Simulation summary

| crystal | case | functional | remark | ΔG‡ at 80 °C (maximum rise in G from the reactants or any prior minimum) [kJ/mol] | decadic logarithm of the Eyring–Polanyi rate per bond in s⁻¹ at 80 °C with etchant at 1 mol dm⁻³ |
|---|---|---|---|---|---|
| HF$_{2}$⁻ attack on a SiHF$_{2}$-GeH$_{3}$ cluster representing SiGe with Si–Ge bond rupture in aqueous medium | 3 further explicit waters, etchant at 1 mol/L, associative path | ωB97M-V/SMD//B3LYP-D4 | this method missed its lab check; the change with temperature is unreliable; ωB97M-V's barriers for Ge and SiGe are far above those from measured etch rates | 39.7 | 7.0 |
| aqueous cleavage of the Si-Si bond of SiH2(OH)-SiH2BH3⁻ (a cluster model of boron-doped silicon) by HF | 3 further explicit waters, etchant at 1 mol/L, associative path | ωB97M-V/SMD//B3LYP-D4 | this method missed its lab check; the change with temperature is unreliable | 146.9 | -8.9 |